CCSD(T)//ωB97X-D3(BJ) predicts that gaseous AlBr2I (name: dibromoiodoaluminium) (remark: not checked against measurements) has an EA (vertical) of 0.29 eV, an electron affinity E(optimized neutral) − E(optimized anion) of 1.60 eV and a VDE (anion) of 2.65 eV.